First-principles data

According to r²SCAN, Ag(100)|NiO|MgO|NiO has a work function Φ of 3.90 eV, an ordering energy of 158 meV, a film stress of 5.00 N/m and a work per unit area to separate the interface into two free surfaces of 0.993 J m⁻². According to PBE+U, Ag(100)|NiO|NiO|NiO at +0.4% strain has a work function Φ of 3.63 eV, an ordering energy of 71.9 meV, a film stress of -1.30 N/m and a work per unit area to separate the interface into two free surfaces of 0.478 J m⁻².